Simulation summary

Q: What does r2SCAN give for trigonal Pt2Pd7 [P-31m]?
A: The DOS near E_F (about ±0.2 eV) is 1.987 states/eV per atom.

Task: estimate the HSEsol result for a (11-20) slab of trigonal Ni3Ga2Al [P-3m1] (film 8.1 angstroms in thickness).
Answer: DOS near E_F (about ±0.2 eV) 0.337 states/eV per atom

Q: What does r2SCAN-L give for orthorhombic TiRu3Al2 [Cmmm]?
A: The DOS near E_F (about ±0.2 eV) is 0.682 states/eV per atom.

Task: estimate the MS0 result for the (110) surface of Hf2InB2 [Cmmm] (9.1 Å film).
Answer: DOS near E_F (about ±0.2 eV) 0.366 states/eV per atom